DFT results

HSE06 on r²SCAN geometries gives an O atom (bonded to 2 In, 1 Ga and 1 Zn at 1.98 to 2.20 Å) in a-InGaZnO$_4$ (cooling rate 3 K/ps) (defect-free, quenched sample 1) (remark: such values missed their lab check; a learned potential made the glass) a quadrupole coupling C_Q of ¹⁷O of 4.37 MHz.